Simulation summary

| Compound | System | Functional | Remark | Oxygen-17 quadrupolar coupling C_Q [MHz] | Quadrupolar asymmetry |
|---|---|---|---|---|---|
| amorphous InGaZnO4 with a low mass density of 4.75 g cm⁻³ | O atom (bonded to 2 In and 1 Ga; 3.56 Å from the defect) at interstitial H (charge -1; as H on metal; nearest metals In at 1.7 Å, Zn at 2.8 Å, Ga at 3.6 Å and Ga at 3.8 Å) | DFT (r2SCAN) | such values missed their lab check; a learned potential made the glass; usually not the lowest form at this charge | 5.09 | 0.11 |